At the HSE06-D3(BJ)//r2SCAN+rVV10 level, the reaction (O)2GaMe* + H2O → (O)2Ga(OH)* + CH4 (co-reactant's ligand exchange; following O-H* + GaMe3 → O-GaMe2* + CH4 and then O-H* + O-GaMe2* → (O)2GaMe* + CH4; the grafted Ga is bonded to two O of the surface) on amorphous SiO<sub>2</sub> surface with 4.1 OH groups per square nanometer (computational cell spanning 1.45 nm^2) (remark: one patch of a glass that a learned potential made) shows a lowest unoccupied orbital energy of the slab on the vacuum scale after the step, once any gaseous product has left of -1.92 eV.

According to HSE06-D3(BJ)//r2SCAN+rVV10, the reaction O-H* + ZnEt2 → O-ZnEt* + C2H6 (first ligand exchange) on hydroxylated α-Al<sub>2</sub>O<sub>3</sub>(0001) (5.1 terminal OH nm⁻², 5.1 bridging OH nm⁻²) (computational cell spanning 1.37 nm^2) has a lowest unoccupied orbital energy of the slab on the vacuum scale after the step, once any gaseous product has left of -1.65 eV.

At the HSE06-D3(BJ)//r2SCAN+rVV10 level, the reaction O-H* + GeF4 → O-GeF3* + HF (first ligand exchange) on hydroxylated monoclinic HfO<sub>2</sub>(-111), with 2.3 terminal OH and 2.3 bridging OH per nm² (computational cell spanning 1.31 nm^2) shows a lowest unoccupied orbital energy of the slab on the vacuum scale after the step, once any gaseous product has left of -2.44 eV.

At the HSE06-D3(BJ)//r2SCAN+rVV10 level, the reaction N-H* + SiH3Me → N-SiH2Me* + H2 (first ligand exchange) on NH<sub>2</sub>/NH-terminated β-Si<sub>3</sub>N<sub>4</sub>(0001) (6.0 and 6.0 nm⁻², respectively) (computational cell spanning 1.50 nm^2) shows a lowest unoccupied orbital energy of the slab on the vacuum scale after the step, once any gaseous product has left of -0.78 eV.